Computed values

Task: estimate the HSE06 band edges on the r2SCAN+rVV10 line-up result for an orthorhombic (Pca2_1) Hf$_{0.5}$Zr$_{0.5}$O$_{2}$(001) ferroelectric capacitor with Mo(110) electrodes at zero bias (8 cation planes thick, ordered alloy, bcc Mo strained to fit the film, abrupt single-domain model, polarization counted from cubic fluorite, with 1/2 O removed and 1/2 F added for each outermost cation at its top interface, polarized away from the top interface) (remark: this method missed its lab check).
Answer: electron Schottky barrier height with polarization pointing away from the interface 1.98 eV, electron barrier height for polarization directed toward the interface 1.85 eV, p-type SBH (polarization away from the interface) 3.79 eV and p-type Schottky barrier with polarisation pointing towards the interface 3.92 eV